BaSr4Zn in P4/mmm by r²SCAN → energy of formation -0.04 eV/atom
FeHg6Se18Zn11 in P31m, no. 157 by GGA-PBEsol (remark: doubtful: the moment doesn't fit the electron count, so bands are partly filled on this k-mesh) → largest spin moment on one atom 3.232 μB